Task: estimate the DFT (r2SCAN) result for orthorhombic magnesium cadmium zinc oxide (Mg2CdZnO4) [#65] (remark: doubtful: it includes the strain energy of another functional's geometry).
Answer: ΔH_mix relative to Cd3ZnO4 (Cmmm) and Mg3ZnO4 (Cmmm) 57.66 meV per atom